DFT results

| Crystal | Case | Theory | Remark | Result |
|---|---|---|---|---|
| In-Ga-Zn oxide (amorphous, 10:1:1 metal atomic ratio) | O atom (bonded to 3 In at 2.06 to 2.10 Å), no defects, quench #7 | HSE06 on r2SCAN geometries | such values missed their lab check; a learned potential made the glass | ¹⁷O quadrupolar coupling constant C_Q 4.94 MHz |
| In-Ga-Zn oxide (amorphous, 4:1:1 metal atomic ratio) | O atom (bonded to 4 In at 2.15 to 2.25 Å), no defects, quench #7 | HSE06 on r2SCAN geometries | such values missed their lab check; a learned potential made the glass | ¹⁷O quadrupolar coupling constant C_Q 2.70 MHz |
| amorphous InGaZnO4 | O atom (bonded to 3 In and 1 Ga; to 2 In and 1 Ga without the defect; 3.54 Å from the defect) at an O vacancy holding two H (charge 0; as one H on metal and a hydroxyl; the missing O was bonded to 3 In; nearest metals In at 2.0 Å, In at 2.2 Å, In at 2.3 Å, Zn at 3.0 Å and In at 3.2 Å) | LAK on r2SCAN geometries | such values missed their lab check; a learned potential made the glass; includes a lasting rearrangement of the glass | ¹⁷O quadrupolar coupling constant C_Q -2.40 MHz |
| In-Ga-Zn oxide (amorphous, 2:1:3 metal atomic ratio) | O atom (bonded to 2 In and 2 Zn at 1.99 to 2.24 Å), no defects, quench #7 | HSE06 on r2SCAN geometries | such values missed their lab check; a learned potential made the glass | ¹⁷O quadrupolar coupling constant C_Q -2.81 MHz |
| amorphous gallium zinc oxide with an atomic Ga:Zn ratio of 2:1 | O atom (bonded to 2 Ga and 1 Zn; 2.89 Å from the defect) at interstitial H (charge +1; as a hydroxyl; nearest metals Ga at 2.5 Å, Zn at 2.6 Å, Ga at 3.2 Å, Zn at 3.3 Å and Ga at 3.3 Å) | LAK on r2SCAN geometries | such values missed their lab check; a learned potential made the glass; includes a lasting rearrangement of the glass; the sign means little, as η is near 1 | ¹⁷O quadrupolar coupling constant C_Q 4.52 MHz |
| amorphous Ga2O3 | O atom (bonded to 3 Ga; 2.77 Å from the defect) at interstitial H (charge +1; as a hydroxyl; nearest metals Ga at 2.3 Å, Ga at 2.6 Å, Ga at 2.7 Å, Ga at 2.7 Å and Ga at 2.9 Å) | r²SCAN | such values missed their lab check; a learned potential made the glass | ¹⁷O quadrupolar coupling constant C_Q 5.09 MHz; EFG asymmetry parameter η 0.33 |
| In-Ga-Zn oxide (amorphous, 3:1:1 metal atomic ratio) | O atom (bonded to 3 In at 2.08 to 2.13 Å) (the lower in coupling of 2 such), no defects, quench #8 | HSE06 on r2SCAN geometries | such values missed their lab check; a learned potential made the glass | ¹⁷O quadrupolar coupling constant C_Q 5.25 MHz |
| amorphous indium zinc oxide with an atomic In:Zn ratio of 1:5 | O atom (bonded to 4 Zn; 2.94 Å from the defect) at an O vacancy (charge +2; the missing O was bonded to 4 Zn; nearest metals Zn at 1.9 Å, Zn at 2.2 Å, Zn at 2.5 Å, Zn at 2.5 Å and Zn at 3.3 Å) | r²SCAN | such values missed their lab check; a learned potential made the glass | ¹⁷O quadrupolar coupling constant C_Q 3.77 MHz; EFG asymmetry parameter η 0.28 |
| amorphous gallium zinc oxide with an atomic Ga:Zn ratio of 1:1 | O atom (bonded to 1 Ga and 2 Zn; 3.42 Å from the defect) at an O vacancy holding one H (charge +1; as H on metal; the missing O was bonded to 1 Ga and 3 Zn; nearest metals Ga at 1.9 Å, Zn at 2.1 Å, Zn at 2.7 Å, Ga at 2.8 Å and Zn at 3.1 Å) | HSE06 on r2SCAN geometries | such values missed their lab check; a learned potential made the glass | ¹⁷O quadrupolar coupling constant C_Q 5.01 MHz |
| amorphous gallium zinc oxide with an atomic Ga:Zn ratio of 5:1 | O atom (bonded to 3 Ga and 1 Zn; 3.03 Å from the defect) at interstitial H (charge -1; as a hydroxyl; nearest metals Ga at 2.4 Å, Ga at 2.6 Å, Zn at 2.7 Å, Ga at 3.0 Å and Ga at 3.2 Å) | LAK on r2SCAN geometries | such values missed their lab check; a learned potential made the glass; metals trap two of the electrons; includes a lasting rearrangement of the glass | ¹⁷O quadrupolar coupling constant C_Q -3.35 MHz |
| amorphous In-Ga-Zn oxide (In:Ga:Zn = 1:3:2) | O atom (bonded to 1 In and 2 Ga at 1.85 to 2.34 Å), defect-free, quenched sample 6 | HSE06 on r2SCAN geometries | such values missed their lab check; a learned potential made the glass | ¹⁷O quadrupolar coupling constant C_Q 5.38 MHz |
| In-Ga-Zn oxide (amorphous, 1:4:1 metal atomic ratio) | O atom (bonded to 2 In and 1 Ga; 2.69 Å from the defect) at an O vacancy holding one H (charge -1; as H on metal; the missing O was bonded to 1 In and 2 Ga; nearest metals In at 1.7 Å, Ga at 1.9 Å, Ga at 1.9 Å, Ga at 3.2 Å and Ga at 3.6 Å) | HSE06 on r2SCAN geometries | such values missed their lab check; a learned potential made the glass; metals trap two of the electrons, and in HSE06 such forms are almost never as stable as charge +1 | ¹⁷O quadrupolar coupling constant C_Q 5.76 MHz |
| amorphous gallium zinc oxide with an atomic Ga:Zn ratio of 1:5 | O atom (bonded to 4 Zn; 3.72 Å from the defect) at interstitial H (charge +1; as a hydroxyl; nearest metals Zn at 2.4 Å, Zn at 2.5 Å, Zn at 2.5 Å, Zn at 2.6 Å and Zn at 2.6 Å) | r²SCAN | such values missed their lab check; a learned potential made the glass | ¹⁷O quadrupolar coupling constant C_Q 2.10 MHz; EFG asymmetry parameter η 0.54 |
| In-Ga-Zn oxide (amorphous, 1:2:1 metal atomic ratio) | O atom (bonded to 2 In, 1 Ga and 1 Zn at 1.84 to 2.59 Å), no defects, quench #7 | r²SCAN | such values missed their lab check; a learned potential made the glass | ¹⁷O quadrupolar coupling constant C_Q 3.64 MHz; EFG asymmetry parameter η 0.88 |
| amorphous indium gallium oxide with an atomic In:Ga ratio of 1:1 | O atom (bonded to 1 In and 2 Ga; 3.93 Å from the defect) at an O vacancy holding one H (charge +1; as H on metal; the missing O was bonded to 1 In and 2 Ga; nearest metals Ga at 1.9 Å, In at 2.2 Å, Ga at 2.4 Å, Ga at 2.9 Å and Ga at 3.5 Å) | r²SCAN | such values missed their lab check; a learned potential made the glass | ¹⁷O quadrupolar coupling constant C_Q 5.63 MHz; EFG asymmetry parameter η 0.35 |
| In-Ga-Zn oxide (amorphous, 2:3:1 metal atomic ratio) | O atom (bonded to 1 In and 2 Ga; 2.34 Å from the defect) at an O vacancy with one H 2.9 Å away (charge -1; as H on metal; the missing O was bonded to 1 In and 2 Ga; the metals nearest to the vacant site are Ga at 1.4 Å, Ga at 1.6 Å, In at 2.2 Å, Ga at 2.8 Å and Ga at 3.5 Å) | HSE06 on r2SCAN geometries | such values missed their lab check; a learned potential made the glass; metals trap two of the electrons, and in HSE06 such forms are almost never as stable as charge +1 | ¹⁷O quadrupolar coupling constant C_Q 6.25 MHz |
| amorphous In-Ga oxide (In:Ga = 1:2) | O atom (bonded to 2 In and 2 Ga; 2.88 Å from the defect) at an O vacancy holding two H (charge 0; as two H on metals; the missing O was bonded to 2 Ga; nearest metals Ga at 1.7 Å, Ga at 1.9 Å, Ga at 2.6 Å, In at 3.4 Å and In at 3.5 Å) | HSE06 on r2SCAN geometries | such values missed their lab check; a learned potential made the glass; includes a lasting rearrangement of the glass; the sign means little, as η is near 1 | ¹⁷O quadrupolar coupling constant C_Q -2.53 MHz |
| In-Ga-Zn oxide (amorphous, 5:1:3 metal atomic ratio) | O atom (bonded to 3 In and 1 Zn at 1.94 to 2.29 Å), no defects, quench #6 | HSE06 on r2SCAN geometries | such values missed their lab check; a learned potential made the glass | ¹⁷O quadrupolar coupling constant C_Q 2.64 MHz |
| amorphous indium zinc oxide with an atomic In:Zn ratio of 2:1 | O atom (bonded to 4 Zn; 2.95 Å from the defect) at interstitial H (charge -1; as H on metal; nearest metals Zn at 1.6 Å, Zn at 1.8 Å, Zn at 2.9 Å, In at 2.9 Å and In at 3.1 Å) | LAK on r2SCAN geometries | such values missed their lab check; a learned potential made the glass; usually not the lowest form at this charge | ¹⁷O quadrupolar coupling constant C_Q 2.04 MHz |
| In-Ga-Zn oxide (amorphous, 1:3:6 metal atomic ratio) | O atom (bonded to 2 Ga and 1 Zn; 2.73 Å from the defect) at an O vacancy holding one H (charge +1; as H on metal; the missing O was bonded to 2 Ga and 1 Zn; nearest metals Ga at 1.8 Å, Ga at 1.8 Å, Zn at 2.6 Å, Zn at 3.2 Å and Ga at 3.4 Å) | LAK on r2SCAN geometries | such values missed their lab check; a learned potential made the glass | ¹⁷O quadrupolar coupling constant C_Q 4.60 MHz |
| amorphous indium zinc oxide with an atomic In:Zn ratio of 1:1 | O atom (bonded to 4 In; 3.28 Å from the defect) at interstitial H (charge -1; as H on metal; nearest metals In at 1.8 Å, Zn at 2.6 Å, In at 3.1 Å, Zn at 3.1 Å and Zn at 3.1 Å) | r²SCAN | such values missed their lab check; a learned potential made the glass; usually not the lowest form at this charge | ¹⁷O quadrupolar coupling constant C_Q 2.89 MHz; EFG asymmetry parameter η 0.88 |
| amorphous indium gallium oxide with an atomic In:Ga ratio of 3:1 | O atom (bonded to 4 In at 2.12 to 2.25 Å), no defects, quench #8 | HSE06 on r2SCAN geometries | such values missed their lab check; a learned potential made the glass | ¹⁷O quadrupolar coupling constant C_Q 3.14 MHz |
| amorphous In-Ga oxide (In:Ga = 2:1) | O atom (neighbours In at 2.02 Å (which has 4 O), In at 2.09 Å (5 O), In at 2.12 Å (4 O); 3.28 Å from the defect) at interstitial H (charge -1; as H on metal; nearest metals In at 1.8 Å, In at 2.0 Å, Ga at 2.7 Å, In at 3.5 Å and In at 3.6 Å) | LAK on r2SCAN geometries | such values missed their lab check; a learned potential made the glass; usually not the lowest form at this charge; includes a lasting rearrangement of the glass | ¹⁷O quadrupolar coupling constant C_Q 5.65 MHz; EFG asymmetry parameter η 0.35 |
| amorphous Ga-Zn oxide (Ga:Zn = 1:2) | O atom (bonded to 1 Ga and 3 Zn; 3.41 Å from the defect) at an O vacancy (charge +2; the missing O was bonded to 1 Ga and 2 Zn; nearest metals Zn at 1.8 Å, Ga at 1.9 Å, Zn at 2.2 Å, Ga at 3.1 Å and Zn at 3.4 Å) | LAK on r2SCAN geometries | such values missed their lab check; a learned potential made the glass; includes a lasting rearrangement of the glass | ¹⁷O quadrupolar coupling constant C_Q 3.09 MHz |
| amorphous In-Zn oxide (In:Zn = 5:1) | O atom (bonded to 3 In; 2.72 Å from the defect) at an O vacancy (charge 0; the missing O was bonded to 3 In and 1 Zn; nearest metals In at 2.1 Å, Zn at 2.1 Å, In at 2.1 Å, In at 2.4 Å and In at 3.8 Å) | r²SCAN | such values missed their lab check; a learned potential made the glass; it may ionize in a larger cell; the sign means little, as η is near 1 | ¹⁷O quadrupolar coupling constant C_Q 1.51 MHz; EFG asymmetry parameter η 1 |
| amorphous indium gallium oxide with an atomic In:Ga ratio of 1:5 | O atom (bonded to 3 Ga; 3.35 Å from the defect) at interstitial H (charge -1; as a hydroxyl; nearest metals Ga at 2.6 Å, Ga at 2.7 Å, Ga at 2.8 Å, Ga at 2.9 Å and Ga at 3.0 Å) | r²SCAN | such values missed their lab check; a learned potential made the glass; metals trap two of the electrons, and in HSE06 such forms are almost never as stable as charge +1; includes a lasting rearrangement of the glass | ¹⁷O quadrupolar coupling constant C_Q 3.59 MHz; EFG asymmetry parameter η 0.32 |
| In-Ga-Zn oxide (amorphous, 3:2:1 metal atomic ratio) | O atom (bonded to 3 In; 3.09 Å from the defect) at an O vacancy holding two H (charge +2; as one H on metal and a hydroxyl; the missing O was bonded to 3 In and 1 Ga; nearest metals In at 2.1 Å, In at 2.2 Å, Ga at 2.4 Å, In at 2.4 Å and Ga at 3.7 Å) | HSE06 on r2SCAN geometries | such values missed their lab check; a learned potential made the glass | ¹⁷O quadrupolar coupling constant C_Q 5.60 MHz |
| In-Ga-Zn oxide (amorphous, 5:1:6 metal atomic ratio) | O atom (bonded to 2 In and 1 Zn; 2.85 Å from the defect) at interstitial H (charge -1; as H on metal; nearest metals Zn at 1.6 Å, In at 2.0 Å, In at 3.3 Å, In at 3.3 Å and Zn at 3.4 Å) | LAK on r2SCAN geometries | such values missed their lab check; a learned potential made the glass; usually not the lowest form at this charge; the sign means little, as η is near 1 | ¹⁷O quadrupolar coupling constant C_Q -2.65 MHz |